Crystal & Symmetry & experiment & Functional & Result \\
\hline
CaGeP2 & C2/c & - & r2SCAN shifted to the HSE06 gap & refractive index n for 589 nm light polarised normal to (001) 3.45; refractive index along the a axis at 589 nm 3.85; refractive index along the b axis at 589 nm 3.86 \\
trigonal ordered Cs1.5K0.5MnCl4 & P-3m1, no. 164 & - & r2SCAN+U+rVV10 shifted to the HSE06 gap & ordinary refractive index at 589 nm 1.62; refractive index nc at 589 nm 1.66 \\
orthorhombic MgFeSnO4 & Imma, no. 74 & - & r2SCAN+U shifted to the HSE06 gap & refractive index along the a axis at 589 nm 1.94; refractive index along the b axis at 589 nm 1.97; refractive index nc at 589 nm 1.97 \\
triclinic C17H11NO4 & P-1, no. 2 & - & r2SCAN+rVV10 shifted to the HSE06 gap & RI at 589 nm (vibration direction 12° from a) 1.71; n(589 nm) at 36° from c 1.88; refractive index n at 47° from [010] (λ = 589 nm) 2.07 \\
Tl2AgI3 & R-3 & - & r2SCAN+rVV10 shifted to the HSE06 gap & ordinary refractive index at 589 nm 2.65; refractive index nc at 589 nm 2.68 \\
monoclinic ordered K1.5Li0.5NpTe3 & C2/m, no. 12 & - & r2SCAN+rVV10 shifted to the HSE06 gap & refractive index n for 589 nm light polarised almost normal to the a–b plane 2.67; refractive index n at 28° from [010] (λ = 589 nm) 3.14; RI at 589 nm (vibration direction 28° from a) 3.24 \\
tetragonal ordered Cs1.5Rb0.5Po & P-4m2, no. 115 & - & r2SCAN+rVV10 shifted to the HSE06 gap & ordinary refractive index at 589 nm 2.15; refractive index nc at 589 nm 2.16 \\
TlMgUBr6 & P-31c & - & r2SCAN+U shifted to the HSE06 gap & ordinary refractive index at 589 nm 1.94; refractive index nc at 589 nm 1.92 \\
monoclinic Na3Ce2TiSe6 & C2/m, no. 12 & - & r2SCAN+rVV10 shifted to the HSE06 gap & refractive index n for 589 nm light polarised normal to (001) 2.33; refractive index along the a axis at 589 nm 2.60; refractive index along the b axis at 589 nm 2.66 \\
monoclinic LaC2AtO6 & C2/c, no. 15 & - & r2SCAN shifted to the HSE06 gap + SOC & refractive index along the b axis at 589 nm 1.80; RI at 589 nm (vibration direction 16° from a) 1.81; n(589 nm) at 48° from c 2.05 \\
orthorhombic BaSrCdAsP & Cmc21, no. 36 & - & r2SCAN+rVV10 shifted to the HSE06 gap & refractive index along the a axis at 589 nm 3.56; refractive index along the b axis at 589 nm 3.73; refractive index nc at 589 nm 3.46 \\
monoclinic CoPdP2O7 & C2, no. 5 & - & r2SCAN+U shifted to the HSE06 gap & RI at 589 nm (vibration direction 30° from a) 1.73; n(589 nm) at 47° from c 2.06; refractive index along the b axis at 589 nm 2.09 \\
tetragonal Ag2CuVTe4 & P-42m, no. 111 & - & r2SCAN+rVV10 shifted to the HSE06 gap & ordinary refractive index at 589 nm 3.03; refractive index nc at 589 nm 3.93 \\
KCuPaTe3 & Cmcm & - & r2SCAN+rVV10 shifted to the HSE06 gap & refractive index along the a axis at 589 nm 2.95; refractive index along the b axis at 589 nm 2.63; refractive index nc at 589 nm 2.99 \\
tetragonal CaCuF4 & I4/mcm, no. 140 & - & r2SCAN shifted to the HSE06 gap & ordinary refractive index at 589 nm 1.48; refractive index nc at 589 nm 1.51 \\
trigonal Zn4Ta2O9 & P-3c1, no. 165 & - & r2SCAN shifted to the HSE06 gap & ordinary refractive index at 589 nm 2.12; refractive index nc at 589 nm 2.02 \\
monoclinic Rb(H2SO4)(HSO4) & P21/c, no. 14 & - & r2SCAN shifted to the HSE06 gap & RI at 589 nm (vibration direction 42° from a) 1.50; refractive index along the b axis at 589 nm 1.53; n(589 nm) at 38° from c 1.54 \\
tetragonal Rb4Ru2OCl10 & I4/mmm, no. 139 & - & r2SCAN+rVV10 shifted to the HSE06 gap & ordinary refractive index at 589 nm 1.91; refractive index nc at 589 nm 5.18 \\
hexagonal LaMg2ZnP3 & P63/mmc, no. 194 & - & r2SCAN shifted to the HSE06 gap & ordinary refractive index at 589 nm 4.04; refractive index nc at 589 nm 3.69 \\
triclinic NiSeO2 & P1, no. 1 & - & r2SCAN+U shifted to the HSE06 gap & n(589 nm) at 7° from c 2.33; RI at 589 nm (vibration direction 43° from a) 2.38; refractive index n at 43° from [010] (λ = 589 nm) 2.72 \\
trigonal BaNbSbO6 & P-31c, no. 163 & - & r2SCAN shifted to the HSE06 gap & ordinary refractive index at 589 nm 1.98; refractive index nc at 589 nm 1.89 \\
monoclinic NaAlAs2O7 & P21/c, no. 14 & - & r2SCAN shifted to the HSE06 gap & RI at 589 nm (vibration direction 6° from a) 1.72; refractive index along the b axis at 589 nm 1.73; refractive index n for 589 nm light polarised almost normal to the a–b plane 1.73 \\
tetragonal ZnAl2GeN4 & I-42m, no. 121 & - & r2SCAN shifted to the HSE06 gap & ordinary refractive index at 589 nm 2.17; refractive index nc at 589 nm 2.18 \\
tetragonal ZnF2 & P42/nmc, no. 137 & ZnF2 (P42/mnm): refractive index 1.495 (at 589 nm, in the basal plane), refractive index 1.525 (at 589 nm, along c) & r2SCAN shifted to the HSE06 gap & ordinary refractive index at 589 nm 1.54; refractive index nc at 589 nm 1.52 \\
Na3In3RhO8 & R-3m & - & r2SCAN shifted to the HSE06 gap & ordinary refractive index at 589 nm 2.17; refractive index nc at 589 nm 2.13 \\
C5H10BrN3O & P-1 & - & r2SCAN+rVV10 shifted to the HSE06 gap & refractive index n at 4° from [010] (λ = 589 nm) 1.58; n(589 nm) at 55° from c 1.86; RI at 589 nm (vibration direction 35° from a) 2.02 \\
monoclinic ordered Rb0.5Na0.5YCl4 & P2/m, no. 10 & - & r2SCAN+rVV10 shifted to the HSE06 gap & RI at 589 nm (vibration direction 34° from a) 1.65; refractive index along the b axis at 589 nm 1.70; n(589 nm) at 37° from c 1.73 \\
C26H22N4O4 & P-1 & - & r2SCAN+rVV10 shifted to the HSE06 gap & RI at 589 nm (vibration direction 42° from a) 1.66; n(589 nm) at 6° from c 1.93; refractive index n at 31° from [010] (λ = 589 nm) 2.31 \\
orthorhombic BiInSe3 & Pnma, no. 62 & - & r2SCAN+rVV10 shifted to the HSE06 gap & refractive index along the a axis at 589 nm 4.15; refractive index along the b axis at 589 nm 4.22; refractive index nc at 589 nm 4.36 \\
tetragonal LaPaV2O8 & I-4, no. 82 & - & r2SCAN shifted to the HSE06 gap & ordinary refractive index at 589 nm 3.69; refractive index nc at 589 nm 2.91 \\
orthorhombic K2Zn4Mn2Si4O15 & Imm2, no. 44 & - & r2SCAN+U shifted to the HSE06 gap & refractive index along the a axis at 589 nm 1.67; refractive index along the b axis at 589 nm 1.66; refractive index nc at 589 nm 1.67 \\
CsHgNpTe3 & Cmcm & - & r2SCAN+rVV10 shifted to the HSE06 gap & refractive index along the a axis at 589 nm 3.67; refractive index along the b axis at 589 nm 2.74; refractive index nc at 589 nm 3.17 \\